intermetallic Fe<sub>6</sub>Pd<sub>8</sub>CoNi (Cmmm, No. 65); HSE06 (remark: doubtful: it includes the strain energy of another functional's geometry); excess enthalpy over a mechanical mixture of I4/mmm Fe<sub>3</sub>Pd<sub>4</sub>Ni and I4/mmm Fe<sub>3</sub>Pd<sub>4</sub>Co -3.328 meV/atom